First-principles data

Task: estimate the LAK result for TaMoN2 in P-3m1.
Answer: formation energy -0.66 eV/atom

Task: estimate the PET-OMAD-S (machine-learned potential) result for Al3SbAs2 in P3m1, no. 156 (using the Ga3SbAs2 cell parameters).
Answer: lowest zone-centre optic mode frequency (negative when imaginary) 51.33 1/cm

Task: estimate the SevenNet-l3i5 (machine-learned potential) result for In4As3N in P-43m, no. 215.
Answer: mean atomic volume 25.1 Å³/atom

Q: What does r²SCAN+rVV10 give for tetragonal PdBi2 (remark: without LO-TO splitting)?
A: The highest-frequency Γ mode without LO–TO splitting is 101 1/cm.